Simulation summary

Task: estimate the LDA result for NbCrSi (P-62m).
Answer: DOS within ~0.2 eV of E_F 0.515 states/eV per atom

Task: estimate the HSEsol result for a freestanding sheet of FeBiSbTe4.
Answer: calculated bandgap energy 0.00 eV

Task: estimate the LDA result for Mn2SSe (P4mm) (+1% biaxial strain in the (001) plane).
Answer: largest local magnetic moment (spin contribution) 3.702 μ_B

Task: estimate the PBE result for PtPdF8 (C2).
Answer: mean atomic volume 13.6 Å³/atom